Formula & Case & Functional & Remark & Result \\
\hline
bare Ru(0001) & reaction [C5H14NSi]* + Hf(OiPr)4 → OiPr* + [C5H14NSi]Hf(OiPr)3* (Hf(OiPr)4 = tetraisopropoxohafnium) at a full inhibitor layer of (dimethylamino)trimethylsilane (bound by SiMe3(NMe2) → SiC5H14N* + ½ H2; 1.9 per nm²), 1.57 nm² cell, gas at 10 Pa & transition-state theory on r2SCAN+rVV10 & not checked against measurements; an unconfirmed saddle; the product can fall back, so it assumes a further step that takes 1 s; with estimated vibrations & common logarithm of the net per-site reaction rate in s⁻¹ at 150 °C, competition from other reactions ignored -19.9; common logarithm of the net per-site reaction rate in s⁻¹ at 250 °C, competition from other reactions ignored -19.4; common logarithm of the net per-site reaction rate in s⁻¹ at 350 °C, competition from other reactions ignored -19.0 \\
non-crystalline HfO2 with 6.7 surface OH groups per square nanometer & reaction OH* + ethanedithiol → C2H5S2* + H2O (ethanedithiol = 1,2-ethanedithiol), 1.19 nm² supercell, gas pressure 10 Pa & transition-state theory on rev-vdW-DF2//r2SCAN+rVV10 & this method missed its lab check on sticking probabilities; a lower path may exist; one patch of a glass that a learned potential made; the product isn't quite the equation's & common logarithm of the net per-site reaction rate in s⁻¹ at 150 °C, competition from other reactions ignored 3.6; common logarithm of the net per-site reaction rate in s⁻¹ at 250 °C, competition from other reactions ignored 3.2; common logarithm of the net per-site reaction rate in s⁻¹ at 350 °C, competition from other reactions ignored 2.7; common logarithm of the net per-site reaction rate in s⁻¹ at 450 °C, competition from other reactions ignored 2.3 \\